Calculated properties

H-terminated Si(100)-(2×1) (one H per dimer atom) vs. a-SiO2 (4.1 OH/nm²), initial uptake of Si2H6 with no inhibitor, precursor gas at 10 Pa by transition-state theory on HSE06-D3(BJ)//r²SCAN+rVV10 (no better than guessing on published processes) (remark: r2SCAN+rVV10 missed its lab check on sticking probabilities; first steps on ideal surfaces, not a film's selectivity; one patch of a glass that a learned potential made; the slab has a lower form; this approach missed its lab check on selectivity) -> base-10 logarithm of the ratio of uptake rates on H-passivated Si versus SiO2 at 400 °C -4.4, base-10 logarithm of the ratio of uptake rates on H-passivated Si versus SiO2 at 500 °C -3.6, base-10 logarithm of the ratio of uptake rates on H-passivated Si versus SiO2 at 600 °C -3.1